Computed values

## SnGe5Te6 in Cm, neutral Te interstitial, 36-atom cell, from the pure elements
WC results
remark: doubtful: it includes the strain energy of another functional's geometry
formation enthalpy: 1.72 eV

## Rh4Zn3Sb in I4/mmm, Cd substituting for Sb, 1 in 4
PBEsol results
energy of substitution: 1.00 eV

## TiNb4C4 in I4/m, (001) face, 6.7 Å thick film
MACE-MPA-0 (machine-learned potential) results
E_surf: 2.01 J m-2

## Ta2Au in P4/nmm
r2SCAN results
a: 3.361 Å
lattice constant c: 9.389 Å
ρ_calc: 17.50 g/cm³
mean NN distance: 2.828 Å
mean separation ⟨d⟩ between tantalum and its 14 closest neighbors: 3.040 Å

## BaGaTaO5 in C2/c, (110) face, 10.7 Å thick film
SevenNet-l3i5 (machine-learned potential) results
E_surf: 0.56 J m-2

## Ti2ZnAl3 in Cmmm, (100) face, 7.7 Å thick film
HSE06 results
theoretical Eg: 0.00 eV

## YCuSi in P4/nmm
LDA results
density of electronic states g(E) within roughly 0.4 eV on either side of the Fermi level: 0.393 states/eV per atom

## TaSi2 in P3112, Al substituting for Ta, 1 in 9
r2SCAN+SOC results
remark: doubtful: it includes the strain energy of another functional's geometry
energy of substitution: 3.23 eV

## SnZnO2 in Pm, (010) face, 15.3 Å thick film
vdW-DF2 results
theoretical lowest direct bandgap: 1.431 eV

## MgVF6 in R-3, neutral Mg vacancy, 32-atom cell
r2SCAN results
mean radial displacement of the defect's first coordination shell (positive outward): 0.135 Å
maximum host-atom displacement Δr_max: 0.139 Å

## V11Cr in Cmmm
PBEsol results
remark: without LO-TO splitting
highest optical phonon frequency at Γ: 281 cm^-1

## Pd2B in Pnnm, (110) face, 10.4 Å thick film
r2SCAN results
density of electronic states g(E) within roughly 0.2 eV on either side of the Fermi level: 0.272 states/eV per atom

## Al2B5N7 in R3m, Zn-on-B substitution (site 2 of 5), Zn doping level: 20%
LDA results
remark: doubtful
total spin moment ms of the cell: 0.240 μ_B
maximum site-projected spin moment: 0.209 μ_B

## CaZr5N6 in C2/m
PET-MAD-S 1.6 (machine-learned potential) results
cell volume per atom: 12.4 Å3/atom

## CdIn4Sn4 in Cm
PBEsol results
remark: doubtful: the cell and its end members may not have kept one structure
CdIn8–CdSn8 mixing energy (I4/mmm endmembers as reference): 1.283 meV/atom

## YCu2Al2 in Fmmm
r2SCAN results
cell volume per atom: 17.4 Å3/atom

## Y5CuIn4 in P4/mmm, (110) face, 4.9 Å thick film
HSE06 results
remark: doubtful: it includes the strain energy of another functional's geometry
E_surf: 0.94 J m-2

## Hf2RuRh in Fm-3m, neutral interstitial H, calculated in a cell of 32 atoms
r2SCAN results
maximum host-atom displacement Δr_max: 0.263 Å

## CrN in I4/mmm
r2SCAN+rVV10 results
maximum site-projected spin moment: 2.429 μ_B
observed: CrN (NaCl type): ordered moment = 2.4 μB (for Cr, low temperature, neutron diffraction)

## Na5InO4 in Pmmn, (010) face, 3.8 Å thick film
r2SCAN results
IP: 3.61 eV

## MgPt5Pd2 in C2/m, Ag-on-Pd substitution, substituted fraction x = 1/8
SCAN+rVV10 results
remark: doubtful: it includes the strain energy of another functional's geometry
energy of substitution: 0.30 eV

## Si15Cl in Cm, intermediate defect pair
LDA results
remark: doubtful: it includes the strain energy of another functional's geometry
pair binding energy (negative = bound): -2.168 eV

## W3MoS3Se5 in Pm, neutral Se-on-W antisite (next to 2 S and 4 Se), 24-atom cell
r2SCAN+D3(BJ) results
theoretical maximum bandgap in the neighbourhood of the Fermi energy: 0.468 eV
theoretical occupied-unoccupied gap: 0.000 eV

## TaWMo2Se8 in P-6m2, Hf-on-Mo substitution, substituted fraction x = 1/6
rev-vdW-DF2 results
density of electronic states g(E) within roughly 0.4 eV on either side of the Fermi level: 0.369 states/eV per atom

## ScCuSe2 in C2/m, (110) face, 11.1 Å thick film
HSE12s results
remark: doubtful: it includes the strain energy of another functional's geometry
E_surf: 0.57 J m-2

## TiTaC in P3m1, neutral vacancy on the C sublattice, calculated in a cell of 27 atoms
LDA results
density of electronic states g(E) within roughly 0.4 eV on either side of the Fermi level: 0.765 states/eV per atom

## Sc3CuZn3Si2 in P-62m, (10-10) face, 11.1 Å thick film
HSE06 results
density of electronic states g(E) within roughly 0.2 eV on either side of the Fermi level: 0.392 states/eV per atom

## TiNbAl2 in P4/mmm, neutral vacancy on the Nb sublattice, relative to the pure elements, supercell of 32 atoms
r2SCAN results
formation enthalpy: 1.84 eV

## PtPd4Cu4 in I4/mmm
HSE12s results
density of electronic states g(E) within roughly 0.4 eV on either side of the Fermi level: 0.404 states/eV per atom

## PdNi4In in F-43m, Al-on-In substitution, substituted fraction x = 1/4
HSE06 results
remark: doubtful: it includes the strain energy of another functional's geometry
energy of substitution: -0.50 eV

## CrB-type ZrSi, In-on-Si substitution, substituted fraction x = 1/12
AM05 results
density of electronic states g(E) within roughly 0.4 eV on either side of the Fermi level: 0.341 states/eV per atom

## CaMg5Pt6 in Cmmm, (010) face, 12.7 Å thick film
r2SCAN results
mean NN distance: 2.713 Å
separation of the film's two opposite outermost atomic planes: 11.18 Å
minimum interatomic distance: 2.650 Å